1. tetragonal MoO2 (101) on Ru (10-11), coincidence cell 4: r2SCAN+rVV10 work of separation 3.73 J/m², shortest distance across 2.05 Å
2. BaMg2As2 (0001) on As2Te3 (201): r2SCAN+rVV10 work of separation 0.376 J/m², shortest distance across 2.67 Å, interface dipole -0.391 eV
3. Mo2GaC (0001) on MnS (100): r2SCAN+rVV10 (remark: this method failed a lab check: work of separation) work of separation 2.41 J/m²
4. InBr (010)/TiO2 (100) [P42/mnm] stack: r2SCAN+rVV10 with HSE06 band edges valence offset (film less substrate) 3.11 eV, conduction offset (film less substrate) 1.05 eV
5. Rb2Se (110)/BaSnO3 (110) stack, coincidence cell 2: r2SCAN+rVV10 with HSE06 band edges valence offset (film less substrate) 1.40 eV, conduction offset (film less substrate) 1.45 eV
6. TiAlN2 (001) [rock salt (100)] on MgO (100): r2SCAN+rVV10 (remark: this method failed a lab check: work of separation) work of separation 2.99 J/m²
7. AlGaAs (Al content 43.75%)/GaAsP (P content 18.75%), strained to GaAs (001): HSE06 with spin–orbit coupling electron barrier from the first layer into the second -0.262 eV, hole barrier from the first layer into the second -0.194 eV, calculated first layer's gap 1.92 eV, calculated second layer's gap 1.46 eV
8. SnS2 (0001)/Na4OI2 (001) stack: r2SCAN+rVV10 with HSE06 band edges valence offset (film less substrate) -1.15 eV, conduction offset (film less substrate) -2.60 eV